P, O on a lattice site in a sheet, at an equibiaxial in-plane strain of +0.8%, 1 of every 32 replaced
functional: DFT (PBE)
lattice constant a: 3.326 Å
lattice constant b: 4.660 Å
height between the outermost atoms: 2.549 Å
mean distance from the doped site to its 3 nearest neighbours: 2.167 Å
change in area per atom: 0.000 %

Mo2CoS4 (space group C2/m), (001) surface, 10.8 Å film
functional: DFT (PBE)
work function: 5.15 eV

GaAlIn4As6 (space group #8), (010) surface, 6.3-Å-thick slab
functional: r2SCAN meta-GGA
electron affinity: 4.31 eV

In3P2As (space group #156), (11-20) surface, 8.5-Å-thick slab
functional: HSE06@PBE
calculated smallest direct gap: 1.622 eV

Fe2Mn (space group #69)
functional: DFT (PBEsol)
formation energy: 0.05 eV/atom

RuTiTe (space group #216), (110) surface, 4.3-Å-thick slab
functional: DFT (PBEsol)
remark: doubtful: the gap is so narrow that the bands may be crossed or inverted
calculated band gap: 0.04 eV

In2Ni3Sb2 (space group #8), (010) surface, 8.1-Å-thick slab
functional: r2SCAN meta-GGA
density of states within about 0.2 eV of the Fermi level: 0.505 states/eV per atom

WNbS4, nanosheet
functional: r2SCAN meta-GGA
density of states within about 0.4 eV of the Fermi level: 0.403 states/eV per atom

rock-salt InN (space group Fm-3m), (110) surface, 11.5 Å film
functional: DFT (PBE)
surface energy: 1.47 J/m2

GaInAsSb (space group #156), Sb-site Sn, +0.5% biaxial strain in the (0001) plane (indexed on the ordered cell), 11.1% Sn doping
functional: DFT (PBE)
lattice constant a: 4.393 Å
lattice constant c: 7.277 Å
mean distance from the doped site to its 4 nearest neighbours: 2.745 Å
change in volume per atom: 0.408 %

HfTaS2Te2, neutral Te vacancy in a sheet, 36-atom cell
functional: DFT (PBEsol)
work function: 4.68 eV

beta-FeB (space group Pnma), (001) surface, 5.9 Å film
functional: SevenNet-l3i5 (machine-learned potential)
surface energy: 2.66 J/m2